Compound	Symmetry	Functional	Bulk elastic modulus [GPa]
tetragonal VTiN	#129	DFT (PBEsol)	245
tetragonal InScYb$_{2}$O	#123	MACE-MPA-0 (machine-learned potential)	58
LuSc3C2F4	Cm	SevenNet-l3i5+D3(BJ) (machine-learned potential)	79
triclinic Au$_{2}$BaSiO$_{3}$Se	#1	DFT (PBEsol)	38